Compound	Space group	System	Theory	Result
AgInTiS3	-	(010)-cut slab, slab thickness of about 8 Å, indexed in the ordered cell, In atoms nearest the surface replaced with Li	DFT-PBEsol	mean distance to the nearest neighbour 2.367 Å; height between the outermost atoms 4.153 Å; distance from a replaced site to the nearest atom of the rest of the film 2.330 Å
Ir2CoAl (11-20) surface	P3m1, no. 156	d_slab = 8.1 Å	DFT-PBEsol	mean distance to the nearest neighbour 2.456 Å; distance between the film's outermost nuclei 7.034 Å; shortest distance between two atoms 2.361 Å